When a Si dangling bond (backed by two Si and one O) near the interface of SiO2 on Si(001) (model 3) (0.7 Å into the Si from interface 2, total charge 0, reaction: Si• + HF → Si-F + H) is calculated with HISS (remark: one path at one site in one model; the released atom ends up bonded, not free; not checked against measurements), the energy difference between final and initial states, E_f − E_i is -0.74 eV.